According to PET-OMat-S (machine-learned potential), chalcopyrite ZnGeSb2 (I-42d) has an enthalpy of formation of 0.0 eV per atom.